Compound  Space group  Theory  Energy above the hull (EAH) [meV/atom]  Cohesive energy [eV atom⁻¹]  Crystal density [g/cc]  Formation enthalpy with spin-orbit coupling [eV atom⁻¹]
AgPuH₂Br₈  P1̄  r2SCAN+rVV10  20  2.75  4.91  -0.813